rhombohedral ZnInGaO4 (space group No. 160), Ga-site Er, ordered structure, neutral charge state by PBEsol (partly with r2SCAN force constants) + T-matrix (remark: not checked against measurements; the real, disordered material conducts heat much less well) -> ν_res, lowest resonant scattering frequency of phonons, sharp or broad, from phase shifts 2.4 THz